Simulation summary

crystal & symmetry & theory & remark & mean sound velocity (Debye average) [km s⁻¹] & longitudinal sound velocity along the fastest direction [km s⁻¹] & minimum sound velocity over all directions [km s⁻¹] & polycrystalline specific acoustic impedance ρv_L [MRayl] & Cahill's glass limit of the phonon thermal conductivity at 300 K [W/mK] \\
\hline
GeTcO4 & Cmmm & r2SCAN & - & 4.59 & 9.59 & 2.56 & 50.5 & 1.45 \\
NbV4Ga3 & Im-3m & r2SCAN & metallic, and in good metals electrons carry most of the heat & 2.66 & 6.42 & 1.22 & 37.3 & 0.87 \\
ScTh3P2O3N & P3m1 & r2SCAN & - & 3.44 & 5.56 & 2.97 & 43.8 & 0.85 \\
Al2WO6 & P-31m & r2SCAN & - & 5.85 & 9.48 & 4.74 & 58.8 & 1.66 \\
NiPd2 & Immm & PBEsol & metallic, and in good metals electrons carry most of the heat & 2.75 & 5.53 & 1.74 & 58.1 & 0.89 \\